First-principles data

crystal & space group & system & functional & mean atomic volume [Å³/atom] \\
\hline
Ni₄P₃ & P4/mmm & non-spin-polarized & r²SCAN+rVV10 & 13.7 \\
CaPbSb2O8 & Imm2 & - & r2SCAN meta-GGA & 12.9 \\
Sc₃TiMnP₅ & P6₃/mmc & - & r²SCAN+rVV10 & 17.3 \\
Li₄ZnTi₈V₄N₁₇ & I4/m & - & r2SCAN meta-GGA & 9.0 \\